DFT results

Calculations on a 2D sheet of CrPt3Se8 with r2SCAN (remark: not the ground state; doubtful: it includes the strain energy of another functional's geometry) yield an alloy formation energy referenced to the corresponding CrSe2 and PtSe2 sheets of 34.59 meV/atom.